Calculated properties

RPBE predicts that NbRu₂Pt [Fm3̄m] has a DOS within ~0.2 eV of EF of 1.421 states/eV per atom and a Fermi velocity averaged over the Fermi surface of 2.992 10⁵ m/s. PBE predicts that HfSnO4 [P-4m2] (on the lattice of HfTiO4) has an average nearest-neighbor distance of 2.024 Å and an average distance from the Sn site to its 4 nearest neighbors of 2.030 Å. GFN1-xTB (tight binding) gives In2Ga2P3As [R3m] (-1.5% uniaxial strain along [0001]) an average volume per atom of 24.3 A^3/atom. PET-OMAD-S (machine-learned potential) predicts that YGa₅N₆ [P2/m] has a bulk modulus of 192 GPa. PW91 predicts that CSi₉ [Cm] (-3.6% uniaxial deformation along [001], cell otherwise fixed) (remark: doubtful) has a DOS within ~0.2 eV of EF of 0.042 states/eV per atom. r2SCAN predicts that ordered Zr₀.₅Ti₀.₅N [R3̄m] (-3.6% biaxial strain parallel to (0001), zero out-of-plane strain) has a DOS within ~0.2 eV of EF of 0.348 states/eV per atom. PBE predicts that a sheet of YInS₂Cl₂ has an electron effective mass m* of 0.58 m_e. MACE-MPA-0 (machine-learned potential) predicts that CoNi3Si8 [Cmmm] (+3% biaxial strain in the (001) plane, other dimensions held) has a strain energy Es of 25.32 meV/atom and an average in-plane normal stress (+ tensile, − compressive) of 9.203 GPa. PBEsol gives a sheet of Sb2O2ClBr (+2.4% uniaxial strain in its plane, at right angles to a shortest lattice vector) an in-plane strain perpendicular to the loading direction of -1.106 %. PBE predicts that Mo3W5N8 [C2/m] (+2.4% uniaxial strain along [001], other dimensions held) has an average nearest-neighbor distance of 2.206 Å, a shortest bond length from N to its first coordination sphere of 2.199 Å and a distance from N to its farthest first-shell neighbor of 2.231 Å. SevenNet-0 (machine-learned potential) predicts that Co₄HfZrSi₄ [C2/m] has a bulk modulus of 174 GPa. PBEsol predicts that KInOSe [Pmm2] (+2.4% uniaxial strain along [100]) has a calculated band gap Eg of 0.00 eV. PBEsol predicts that PbSnTe2 [P4/mmm] (+0.8% uniaxial strain along [001]) has an average volume per atom of 32.6 A^3/atom. r2SCAN predicts that Zr₃C₂ [P6₃/mmc] has a heat of formation of -0.88 eV per atom. PBEsol predicts that CrHf₄NbN₆ [P3̄m1] (+2.4% axial strain in the [0001] direction) has a calculated band gap Eg of 0.00 eV. SevenNet-0 (machine-learned potential) gives Pb₂HfZrO₆ [P4/mmm] an average volume per atom of 14.6 A^3/atom.